Simulation summary

According to HSE06 on r²SCAN+rVV10 geometries, Mg-substituted polar orthorhombic HfO$_2$ with Mg on 3.12% of cation sites and 1.56% of the O sites vacant to compensate it (Hf$_{31}$MgO$_{63}$ SQS supercell, one configuration, matched to the polar phase's (111) plane at +3% biaxial strain, own lowest-energy orientation) (remark: not checked against measurements) has a theoretical band gap (counting any defect levels) of 5.41 eV. According to DD-PBE0 on r²SCAN+rVV10 geometries, anatase TiO2 with 4 interstitial H and 1 Ti vacancy in 16 formula units (lowest arrangement found, stress-free, space group P-4) (remark: not checked against measurements) has a theoretical band gap of 3.52 eV. According to HSE06 on r²SCAN+rVV10 geometries, the anatase modification of TiO$_2$ (epitaxial (112) film, -3% in-plane biaxial strain, C2/c symmetry) (remark: not checked against measurements) has a theoretical band gap of 3.64 eV. According to rev-vdW-DF2, single-layer MoSe$_2$ capped with one H-MoSTe layer (S-Mo-Te, Te outermost) in AbA-BaB stacking order (atomic planes listed from the bottom, A/B/C for anions, layers strained to share one in-plane unit cell) (remark: not checked against measurements) has a theoretical band gap of 0.41 eV. At the HSE06 on r²SCAN+rVV10 geometries level, polar orthorhombic (Pca21) Hf0.5Zr0.5O2 with uncompensated vacancies on 3.12% of the O sites (stress-free, one quasi-random Hf16Zr16O62 cell) (remark: not checked against measurements) shows a theoretical band gap (counting any defect levels) of 2.36 eV. At the r²SCAN+rVV10 level, wurtzite AlN with Sr on 4.17% of the cation sites and Ge on 4.17% of the cation sites (stress-free, one quasi-random Al44Sr2Ge2N48 cell) (remark: the same calculation in HSE06 missed its lab check) shows a theoretical band gap (counting any defect levels) of 3.64 eV. According to HSE06 on r²SCAN+rVV10 geometries, a 7-layer stack of BN in Ab Bc Ca Ab Bc Ca Ab stacking (sites lettered from the bottom, anions in capitals) (remark: not checked against measurements) has a theoretical band gap of 5.05 eV. According to HSE06 on r²SCAN+rVV10 geometries, layered hexagonal phase of ZnO with a beryllium cation fraction of 16.7%, constrained to stay flat (no applied stress, one SQS realization with cell contents Zn$_{40}$Be$_8$O$_{48}$) (remark: this method missed its lab check) has a theoretical band gap (counting any defect levels) of 3.17 eV. According to PBEsol, antipolar orthorhombic (Pbca) ZrO2 with Ti on 6.25% of the cation sites (clamped to the polar phase's (111) plane at +3% biaxial strain, in its own lowest orientation, one quasi-random Zr30Ti2O64 cell) (remark: not checked against measurements) has a theoretical band gap (counting any defect levels) of 2.87 eV. At the HSE06 level, tetragonal (P42/nmc) HfO$_2$ doped with 50 at.% Zr (cation basis) (no applied stress, one SQS realization with cell contents Hf$_{16}$Zr$_{16}$O$_{64}$) shows a theoretical band gap (counting any defect levels) of 5.97 eV. At the HSE06 level, Pca21-phase ZrO$_2$ with yttrium on 6.25% of its cation sites, 1.56% of its O sites vacant to compensate and a further 1.56% vacant without compensation (no applied stress, one SQS realization with cell contents Zr$_{30}$Y$_2$O$_{62}$) (remark: not checked against measurements) shows a theoretical band gap (counting any defect levels) of 2.18 eV. At the DD-PBE0 on r²SCAN+rVV10 geometries level, a (110) superlattice of rock-salt MgO and BeO (2 and 2 cation planes in turn, stress-free, space group P1) (remark: not checked against measurements; the rock-salt cell is probably only metastable) shows a theoretical band gap of 8.03 eV. At the HSE06 on r²SCAN+rVV10 geometries level, Cd-substituted polar orthorhombic HfO$_2$ with Cd on 3.12% of cation sites and 1.56% of the O sites vacant to compensate it (zero stress, single Hf$_{31}$CdO$_{63}$ SQS, homogeneous polarization switching via Pbcm, O ions crossing the cation planes) shows a theoretical band gap (at the transition state) of 4.34 eV. According to LDA, Cd-doped m-HfO$_2$ (P21/c), 6.25 cat% Cd, with 3.12% compensating O vacancies (no applied stress, one SQS realization with cell contents Hf$_{30}$Cd$_2$O$_{62}$) (remark: not checked against measurements) has a theoretical band gap (counting any defect levels) of 3.17 eV. According to HSE06 on r²SCAN+rVV10 geometries, GaN (wurtzite), In content 41.7% of cation sites (no applied stress, one SQS realization with cell contents Ga$_{28}$In$_{20}$N$_{48}$) (remark: this method missed its lab check) has a theoretical band gap (counting any defect levels) of 1.88 eV. According to HSE06, cation-substituted wurtzite AlN with 25 Mg and 25 Zr atoms per 100 cation sites and the dopants filling whole columns normal to the basal plane (Al$_{24}$Mg$_{12}$Zr$_{12}$N$_{48}$ supercell, zero stress) (remark: this method missed its lab check) has a theoretical band gap (counting any defect levels) of 3.71 eV. According to HSE06 on r²SCAN+rVV10 geometries, wurtzite AlN with Sc on 50% of the cation sites, with the dopants confined to every second basal plane (stress-free, Al24Sc24N48 cell, lowest unconstrained path found for polarization reversal in 48 formula units) has a theoretical band gap (at the transition state) of 2.99 eV. According to LDA, polar orthorhombic (Pca21) HfO2 ((001) film at -2% biaxial strain) (remark: not checked against measurements) has a theoretical band gap of 4.32 eV. At the PBEsol level, the polar o-phase of Hf$_{0.5}$Zr$_{0.5}$O$_2$ (space group Pca2_1) doped with Mo at 12.5% of cation sites and charge-balanced by vacancies on 6.25% of cation sites (no applied stress, one SQS realization with cell contents Zr$_{14}$Hf$_{12}$Mo$_4$O$_{64}$) (remark: not checked against measurements) shows a theoretical band gap (counting any defect levels) of 1.86 eV. According to HSE06 on r²SCAN+rVV10 geometries, B3 (zinc blende) GaN substitutionally doped with 8.33 cation% Be and 8.33 anion% O (no applied stress, one SQS realization with cell contents Ga$_{44}$Be$_4$N$_{44}$O$_4$) (remark: this method missed its lab check) has a theoretical band gap (counting any defect levels) of 3.19 eV. According to DD-PBE0 on r²SCAN+rVV10 geometries, rutile TiO2 with 2 Al for Ti and 1 O vacancy in 16 formula units (lowest arrangement found, (101) film at -2% biaxial strain, space group P1) (remark: not checked against measurements; the rutile cell can't hold a distortion that may lower it; for one orientation of the dopants) has a theoretical band gap of 3.33 eV. At the HSE06 on r²SCAN+rVV10 geometries level, the NbOI$_2$ monolayer (NbOI$_2$ structure type) (at -2% strain along the metal-oxygen chain axis with the other axis held, relaxed from a polar start) (remark: not checked against measurements; it has no polar well) shows a theoretical band gap of 1.48 eV. At the HSE06 level, (Gd, Ta) co-doped monoclinic HfO$_2$ (P21/c) with 12.5% Gd and 12.5% Ta on the cation sites (no applied stress, one SQS realization with cell contents Hf$_{24}$Gd$_4$Ta$_4$O$_{64}$) (remark: not checked against measurements; 4f levels left out) shows a theoretical band gap (counting any defect levels) of 5.03 eV. At the HSE06 on r²SCAN+rVV10 geometries level, AlN (wurtzite), Er content 41.7% of cation sites (no applied stress, one SQS realization with cell contents Al$_{28}$Er$_{20}$N$_{48}$) (remark: this method missed its lab check; 4f levels left out) shows a theoretical band gap (counting any defect levels) of 3.73 eV. At the PBEsol level, titanium-doped zinc blende GaN, 18.8% of cation sites, with vacancy compensation on 6.25% of cation sites (no applied stress, one SQS realization with cell contents Ga$_{36}$Ti$_9$N$_{48}$) (remark: the same calculation in HSE06 missed its lab check) shows a theoretical band gap (counting any defect levels) of 1.45 eV. At the HSE06 on r²SCAN+rVV10 geometries level, the 180° domain wall on the (10$\bar{1}$0) plane in wurtzite GaN (zigzag IDB*, +5% biaxial strain in the c-plane) (remark: not checked against measurements; small changes of the gap are unreliable) shows a theoretical band gap (of a single domain, on the supercell's k-mesh) of 2.51 eV, a theoretical band gap (with the walls, on the supercell's k-mesh) of 2.47 eV, a valence band edge relative to a single domain's of 0.03 eV and a conduction band edge relative to a single domain's of -0.01 eV. At the r²SCAN+rVV10 level, monoclinic (P21/c) HfO2 with Be on 3.12% of the cation sites and compensating vacancies on 1.56% of the O sites (clamped to the polar phase's (001) plane at +2% biaxial strain, in its own lowest orientation, one quasi-random Hf31BeO63 cell) (remark: not checked against measurements) shows a theoretical band gap (counting any defect levels) of 4.22 eV. At the HSE06 on r²SCAN+rVV10 geometries level, a rutile TiO$_2$ supercell (8 formula units) containing 1 interstitial H plus 1 Al substituting for Ti (lowest-energy config. found, fully strained (101) epi film on MoO$_2$, SG P1) (remark: not checked against measurements; for one orientation of the dopants) shows a theoretical band gap of 3.85 eV. According to LDA, polar orthorhombic (space group No. 29) HfO$_2$ co-substituted with Al (6.25% of cation sites) and Ce (3.12% of cation sites) plus compensating O-site vacancies (1.56% of O sites) (no applied stress, one SQS realization with cell contents Hf$_{29}$Al$_2$CeO$_{63}$) (remark: not checked against measurements) has a theoretical band gap (counting any defect levels) of 1.75 eV. At the HSE06 level, polar orthorhombic (Pca21) HfO2 with Al on 6.25% of the cation sites and compensating vacancies on 1.56% of the O sites, with the dopants filling adjacent cation planes in turn, normal to the polar phase's c axis (stress-free, Hf30Al2O63 cell) (remark: not checked against measurements) shows a theoretical band gap (counting any defect levels) of 5.86 eV. At the HSE06 on r²SCAN+rVV10 geometries level, monolayer SnS$_2$ on monolayer ZrS$_2$ in antiparallel AbC BaC stacking (atomic planes listed from the bottom, A/B/C for anions, layers strained to share one in-plane unit cell) (remark: not checked against measurements) shows a theoretical band gap of 1.92 eV. At the r²SCAN+rVV10 level, P42/nmc tetragonal HfO$_2$, Al on 12.5% of cation sites, compensating O vacancies on 3.12% of O sites (Hf$_{28}$Al$_4$O$_{62}$ SQS supercell, one configuration, matched to the polar phase's (001) plane at 0% biaxial strain, own lowest-energy orientation) (remark: not checked against measurements; the tetragonal cell is distorted, and is tetragonal only on average) shows a theoretical band gap (counting any defect levels) of 4.71 eV.